When the neutral Ni_Pt defect (next to 12 Ni) in MnPt3Ni8 intermetallic (P2/m) (24-atom cell, from the pure elements) is calculated with r²SCAN, the energy of formation is 0.6 eV.

We ran r²SCAN on a neutral C interstitial in V15Ru (Pm-3m) (32-atom cell, Ru-rich) and found that its energy of formation is -0.9 eV.

We ran r²SCAN on the neutral O_i defect in Fe3Co intermetallic (I4/mmm) (32-atom cell, Fe-rich) (remark: doubtful: it includes the strain energy of another functional's geometry) and found that its energy of formation is 1.1 eV.

When a neutral Si vacancy (site 1 of 5) in SnSi5CGe5 (Pmm2) (48-atom cell, from the pure elements) is calculated with PBEsol, the energy of formation is 2.0 eV.

We ran r2SCAN+rVV10 on a neutral Ga vacancy (site 2 of 2) in Ga3Al4N7 (C2/m) (42-atom cell, from the pure elements) (remark: doubtful: it includes the strain energy of another functional's geometry) and found that its energy of formation is 5.3 eV.

When a neutral Co vacancy in TaCoAl2 (P4/mmm) (32-atom cell, from the pure elements) is calculated with rev-vdW-DF2 (remark: doubtful: it includes the strain energy of another functional's geometry), the energy of formation is 1.0 eV.

When the neutral Sb_Co defect in rhodium cobalt antimonide RhCo3Sb12 (R-3) (32-atom cell, from the pure elements) is calculated with MACE-MPA-0 (machine-learned potential), the energy of formation is 3.1 eV.

When the neutral V_Zn defect (site 2 of 6) in Mg3Zn8Ga intermetallic (Cm) (36-atom cell, from the pure elements) is calculated with r2SCAN+D3(BJ)-ATM, the energy of formation is 0.5 eV.